Calculated properties

Formula & Symmetry & System & Functional & Remark & Result \\
\hline
Al$_{3}$Ge & Pm-3m & - & DFT-PBEsol & without LO-TO splitting & ω$_{max}$(Γ) 285 cm-1 \\
YAsV2O8 & I-4m2 & - & PET-OMat-S (machine-learned potential) & - & mean atomic volume 13.1 A^3/atom \\
GaCo$_{3}$Mg$_{2}$ & R-3m & -2% biaxial strain parallel to (0001) & DFT-r2SCAN & - & average DOS within approximately ±0.2 eV of the Fermi level 0.326 states/eV per atom; spin polarization near the Fermi level -25.50 %; largest local spin magnetic moment μ$_{spin}$ 1.591 Bohr magnetons; strain-induced change in total energy 10.57 meV atom⁻¹; avg. in-plane stress (+ = tension) -6.292 GPa \\
Nb$_{2}$YB$_{6}$ & P6/mmm & - & MACE-MPA-0 (machine-learned potential) & - & lowest q = 0 optical phonon frequency ν$_{opt}$ (minus sign if imaginary) 175.4 cm-1 \\
Nb$_{2}$Ta$_{2}$CN & Pm & - & BLYP & - & mean atomic volume 14.5 A^3/atom \\
Nb$_{2}$Hf$_{2}$CN$_{2}$ & Imm2 & - & DFT-r2SCAN & - & dimensionless electron–phonon coupling λ$_{el}$-ph 0.406; electron mean free path at 300 K 5.475 nm \\
tetragonal YNbO4 & I41/a & -0.75% uniaxial strain along [001] & DFT-PBEsol & - & lowest q = 0 optical phonon frequency ν$_{opt}$ (minus sign if imaginary) 104.8 cm-1; direction-averaged optical dielectric constant 4.882; directionally averaged long-wavelength refractive index 2.210; refractive index difference n$_{e}$ − n$_{o}$ -0.069 \\
Bi$_{2}$AuGa & R3m & at p = 6 GPa & DFT-HSE06 & - & mean atomic volume 28.1 A^3/atom \\
BaCsSb & P4/nmm & - & PET-OMat-S+D3(BJ) (machine-learned potential) & without LO-TO splitting & ω$_{max}$(Γ) 101 cm-1 \\
Ru$_{4}$Ca$_{2}$Sr$_{2}$SiGe$_{3}$ & I4mm & +2.4% biaxial strain parallel to (001) & DFT-PBEsol & - & lowest q = 0 optical phonon frequency ν$_{opt}$ (minus sign if imaginary) 94.15 cm-1 \\
Al$_{2}$NiCo & P4/mmm & - & PET-OMat-S (machine-learned potential) & - & formation energy from the elements -0.62 eV atom⁻¹ \\
Hf4RhZn & P4/mmm & - & DFT-r2SCAN & - & mean atomic volume 19.1 A^3/atom \\
CuNb$_{2}$CS$_{2}$ & P3m1 & - & DFT-r2SCAN & - & lowest q = 0 optical phonon frequency ν$_{opt}$ (minus sign if imaginary) 94.32 cm-1 \\
Ta$_{2}$Se$_{3}$ & P2$_{1}$/m & -2.4% biaxial strain parallel to (100) & DFT-r2SCAN & without LO-TO splitting & ω$_{max}$(Γ) 292 cm-1 \\
PbNiCu$_{2}$O$_{4}$ & P2/m & cell parameters taken from Cu$_{2}$NiSnO$_{4}$ & DFT-r2SCAN & - & lowest q = 0 optical phonon frequency ν$_{opt}$ (minus sign if imaginary) 48.94 cm-1 \\
Sn$_{2}$Ge$_{2}$Se$_{3}$Te & Pm & under uniaxial strain of +4.5% in the [010] direction & rVV10 & - & mean atomic volume 28.8 A^3/atom \\
LiNa$_{3}$Cs$_{2}$F$_{6}$ & C2 & - & BLYP & doubtful: it includes the strain energy of another functional's geometry & formation energy from the elements -2.81 eV atom⁻¹ \\
Cu$_{2}$MgGeTe$_{3}$Se & Cm & - & r2SCAN0 & - & mean atomic volume 26.7 A^3/atom \\
SnWTiHf & P4mm & - & DFT-r2SCAN & - & theoretical density 11.85 g/cc; mean nearest-neighbour distance 2.843 angstrom; lattice parameter a 3.434 angstrom; c-axis lattice parameter 6.287 angstrom; mean distance between the tungsten site and the 14 closest atoms 3.049 angstrom \\
Sn$_{4}$NiIr & P4/mmm & - & DFT-PBEsol & - & lowest q = 0 optical phonon frequency ν$_{opt}$ (minus sign if imaginary) 81.37 cm-1; ab-plane electron-phonon resistivity at 300 K 12.14 micro-ohm cm; ρ$_{ph}$(300 K) along c 15.97 micro-ohm cm; dimensionless electron–phonon coupling λ$_{el}$-ph 0.270; electron mean free path at 300 K 13.72 nm \\
Zr$_{8}$SeS$_{3}$ & Imm2 & - & HSEsol & - & computed energy gap 0.00 eV \\
kesterite Cu2ZnGeS4 & I-4 & +1.5% biaxial strain in the (110) plane & DFT-r2SCAN & - & lowest q = 0 optical phonon frequency ν$_{opt}$ (minus sign if imaginary) 79.07 cm-1 \\
BAlNAs & R3m & - & DFT-r2SCAN & - & mean atomic volume 12.9 A^3/atom \\
Ga$_{2}$Te$_{5}$ & I4/m & +2.4% biaxial strain parallel to (001) & WC & - & mean atomic volume 31.8 A^3/atom \\
In$_{2}$BNP$_{2}$ & Cm & - & DFT-HSE06 & - & computed direct band gap 0.648 eV \\
Be$_{2}$HgCd$_{2}$S$_{5}$ & R3m & - & optB86b-vdW & doubtful: it includes the strain energy of another functional's geometry & formation energy from the elements -0.67 eV atom⁻¹ \\
MnK$_{2}$Cl$_{4}$Br$_{2}$ & I4/mmm & +1.2% biaxial strain parallel to (001) & MACE-MPA-0 (machine-learned potential) & - & strain-induced change in total energy 0.512 meV atom⁻¹; avg. in-plane stress (+ = tension) 0.236 GPa \\
Pt$_{2}$NiSe$_{6}$ & R-3 & - & HSE06+D3(BJ) & - & computed energy gap 0.00 eV \\
V2B3 & Cmcm & +3% uniaxial strain along [100] & DFT-r2SCAN & - & lowest q = 0 optical phonon frequency ν$_{opt}$ (minus sign if imaginary) 180.7 cm-1 \\
Al$_{3}$PtNb$_{2}$ & Cmmm & +2% biaxial strain parallel to (001) & DFT-r2SCAN & without LO-TO splitting & ω$_{max}$(Γ) 345 cm-1 \\
Ni$_{4}$Cs$_{2}$Se$_{3}$S & Amm2 & - & SevenNet-l3i5 (machine-learned potential) & doubtful: it relaxed to a cell whose proportions differ from the given one's by over 8% & bulk modulus 35 GPa \\
Hf$_2$Ir$_2$BiSb & #115 & - & SCAN+rVV10 & - & hole effective mass (harmonic mean over directions) 0.181 mₑ \\